Calculations on the molybdenum aluminum carbide Mo3AlC2 (No. 194) (lattice fixed to that of Ta3AlC2) with PBEsol yield a density of states within about 0.4 eV of the Fermi energy of 0.742 states/eV per atom.